[DFT-r2SCAN] Co3Ir3Ru (#176): N(E) within ~0.4 eV of EF = 1.090 states/eV per atom, spin polarisation in the vicinity of the Fermi level = 0.89 %, largest local magnetic moment (spin contribution) = 1.896 Bohr magnetons
[DFT-r2SCAN] Cu3Au12Mn (#123), neutral point defect Au_Cu (site 2 of 2), cell size N_atoms = 32: spin polarisation in the vicinity of the Fermi level = -6.22 %, M_tot per cell = 9.241 Bohr magnetons, largest local magnetic moment (spin contribution) = 4.460 Bohr magnetons
[DFT-PBEsol] YNbSi (I4/mmm): N(E) within ~0.2 eV of EF = 1.125 states/eV per atom
[DFT-PBEsol] Ni7Fe2 (#162), (0001) surface plane, film thickness 18.1 Å: net magnetic moment μ = 1.09 μ_B/atom
[MACE-MPA-0 (machine-learned potential)] Al8CuRu3 (#71): softest optical mode frequency at q = 0 (negative if unstable) = -40.55 1/cm
[rigid-ion Morse (force field)] Ti2CaSrO6 (#121): atomic volume = 11.7 Å³/atom
[optB88-vdW] Sc2BaS3 (#164), point defect In_Sc, 1/8 substitution: energy of substitution = 3.48 eV
[DFT-PBEsol] CuNaBrI (#156), (11-20) surface plane, film thickness 10.8 Å: specific surface energy = 0.11 J m-2
[DFT-PBEsol] Sc5C (#166): K0 = 66 GPa
[DFT-HSE06] PdCs2SeTe (#8), point defect As_Te, 1/7 substitution: energy of substitution = 1.47 eV
[DFT-PBEsol] Ca2MgNi2 (Immm), (100) surface, 10.3 Å film: workfunction = 3.13 eV
[MEAM (force field)] Ni5Pt3 (#123): K0 = 214 GPa
[PET-OMat-S+D3(BJ) (machine-learned potential)] ZnMgSSe (#8), point defect Cu_Zn (next to 1 S and 3 Se), 1/8 substitution: energy of substitution = 1.54 eV
[HISS] Pt4CoFe3 (#123), (110) surface plane, film thickness 7.6 Å (remark: doubtful: the cells may be in different spin or electronic states, so their differences needn't come from the stated change): workfunction = 4.71 eV
[r²SCAN+SOC] ZrTiPd2 (P4/mmm): atomic volume = 17.0 Å³/atom
[rVV10+SOC] UO2F2 (#166), nanosheet, thickness of 3 layers: computed bandgap = 1.72 eV
[rev-vdW-DF2] RhMoZr2 (#225) (remark: doubtful: it includes the strain energy of another functional's geometry): formation energy per atom = -0.45 eV atom⁻¹
[HISS] Cs2ZnS2 (Ibam): computed largest Eg near the Fermi energy = 4.096 eV, computed energy gap between occupied and unoccupied states = 4.096 eV
[r²SCAN+D4+SOC] ThBrCl (#11): N(E) within ~0.4 eV of EF = 0.426 states/eV per atom
[DFT-HSE06] Ru2HfSi2 (#139): computed bandgap = 0.00 eV
[HISS] HfVS2Se2 (C2/m), sheet, 1 layer: net magnetic moment μ = 0.19 μ_B/atom
[DD-r²SCANH] RhBaRbF6 (#216), point defect Cs_Rb, 1/4 substitution: computed largest Eg near the Fermi energy = 7.755 eV, computed energy gap between occupied and unoccupied states = 7.755 eV
[DFT (LDA)] vacancy-ordered double perovskite Rb2ZrCl6 (Fm-3m), neutral Rb vacancy, 36-atom cell (remark: doubtful): M_tot per cell = 0.995 Bohr magnetons
[DFT-r2SCAN] Sn3In3Se8 (#166), point defect Cl_Se (next to 1 In and 3 Sn), 1/16 substitution: unit cell dimension a = 8.064 Å, unit-cell parameter c = 21.49 Å, average of the 4 shortest interatomic distances from the doping site = 3.091 Å, ΔV/V (per-atom volumes) = -0.182 %